formula	case	theory	remark	result
B diffusion along the Σ9 (114)[1-10] STGB in bcc Mo	-	PBEsol	the same calculation in r2SCAN missed its lab check	energy of the substitutional B above the most stable state of B there 1.25 eV; energy of the interstitial B above the most stable state of B there 0.00 eV
B grain-boundary diffusion in fcc Rh along the Σ5 (210)[001] symmetric tilt boundary	-	r²SCAN	this method missed its lab check	energy of the substitutional B above the most stable state of B there 1.12 eV; energy of the interstitial B above the most stable state of B there 0.00 eV
B diffusion along the Σ13 (31-40)[0001] symmetric tilt grain boundary in hcp Ru	-	PBEsol	the same calculation in r2SCAN missed its lab check	energy of the substitutional B above the most stable state of B there 0.56 eV; energy of the interstitial B above the most stable state of B there 0.00 eV
B diffusion along the Cu(111)/Si-terminated 3C-SiC(111) coincidence interface	matched at 13:9 surface cells, rotated by 13.9°, SiC strained by -1.4% and -1.4%	r²SCAN	this method missed its lab check; an idealized interface	energy of the substitutional B above the most stable state of B there 0.38 eV; energy of the interstitial B above the most stable state of B there 0.00 eV
interfacial diffusion of B at the Mo(110)/β-Si₃N₄(0001) coincidence interface	matched at 15:2 surface cells, rotated by 19.5°, Si3N4 strained by 3.6% and 1.5%	RPBE	the same calculation in r2SCAN missed its lab check; an idealized interface	energy of the substitutional B above the most stable state of B there 0.63 eV